Simulation summary

monoclinic Cd3 Mg2 S1 Se3 Te1 (Cm) | r2SCAN | mean electron effective mass: 0.16 electron masses
trigonal F2 O6 P2 Si1 (P$\bar{3}$), -1.5% (0001) biaxial strain | rev-vdW-DF2 | mean electron effective mass: 0.56 electron masses
tetragonal SrIn$_{2}$O$_{4}$ (strontium indate) (I4/mmm) | SCAN | mean electron effective mass: 0.26 electron masses
hexagonal As4 Cs1 N3 O6 (P6/mmm), +5.4% [1$\bar{1}$00]/[11$\bar{2}$0] shear strain | PBEsol | mean electron effective mass: 0.46 electron masses
Ca2Si3O8 (C2/m) | r2SCAN | mean electron effective mass: 0.50 electron masses
trigonal Hf1 Se6 Zr2 (P$\bar{3}$1c), -1% (0001) biaxial strain | HLE17 | mean electron effective mass: 0.56 electron masses
monoclinic I1 Pb1 Sb1 Se2 (C2/m), at 4.5 gigapascals | PBEsol | mean electron effective mass: 0.20 electron masses
tetragonal Al1 As1 Hf2 Ni2 (I$\bar{4}$2d), -1% strain applied along the [001] axis | r2SCAN+rVV10 (remark: doubtful) | mean electron effective mass: 0.65 electron masses
Sr4PSbICl (P1) | PBEsol | mean electron effective mass: 0.51 electron masses
rhombohedral Bi1 Cs1 S1 Se1 (R3m), -1.6% (0001) biaxial strain | HSE06 | mean electron effective mass: 0.22 electron masses
tetragonal Sr$_{2}$PbO$_{4}$ (strontium orthoplumbate) (I4/mmm) | vdW-DF-C09 | mean electron effective mass: 0.39 electron masses
monoclinic C3 I1 N1 (P2$_{1}$/m), in the unit cell of C$_{3}$BrN | r2SCAN | mean electron effective mass: 0.72 electron masses